First-principles data

| Crystal | Space group | Case | Method | Remark | Result |
|---|---|---|---|---|---|
| ordered Mg0.5Zn0.5Se | P-4m2 | bismuth-for-zinc substitution, chemically ordered alloy | DFT-HSE06 | a charge may not be stable; a further charge may be stable | highest stable charge state 1 e |
| a Ge dangling bond (backed by three Ge) near the interface of GeO2 on Ge(110) | - | 0.8 Å into the Ge from interface 2, total charge 0, reaction: Ge• + H2 → Ge-H + H | r2SCAN + transition-state theory with a kT/h prefactor | one path at one site in one model; the released atom ends up bonded, not free; not checked against measurements | decadic logarithm of the forward rate constant in 1/s, corrected for zero-point energy, at 125 °C -1.1; decadic logarithm of the forward rate constant in 1/s, corrected for zero-point energy, at 400 °C 4.8; common logarithm of the zero-point-corrected back-reaction rate in s⁻¹ at 125 °C 4.2; common logarithm of the zero-point-corrected back-reaction rate in s⁻¹ at 400 °C 8.0 |
| the reaction SiH4* → SiH3* + H* on Si-terminated CoSi2(111) precovered with 1.8 PF3 per nm² | - | 1.12 nm² cell | harmonic transition-state theory on r2SCAN+rVV10//rev-vdW-DF2 | the same calculation in rev-vdW-DF2 missed its lab check on clean surfaces' barriers | log10(k_f/s⁻¹) at 200 °C 7.8; log10(k_f/s⁻¹) at 300 °C 8.6; log10(k_f/s⁻¹) at 400 °C 9.1; log10 of the reverse reaction rate per site in s⁻¹ at unit coverages and 300 °C -0.4; common logarithm of the reaction probability per surface collision from the gas phase at 300 °C, layer blocking not included -3.1 |
| gaseous Te(NMe2)(OH) | - | name: (dimethylamido)(hydroxo)tellurium | G0W0@ωB97X-D3(BJ)//ωB97X-D3(BJ) | not checked against measurements | BE of occupied level 14 (levels counted from the highest, degeneracies grouped) 23.2 eV; BE of occupied level 15 (levels counted from the highest, degeneracies grouped) 27.9 eV; BE of occupied level 16 (levels counted from the highest, degeneracies grouped) 30.4 eV |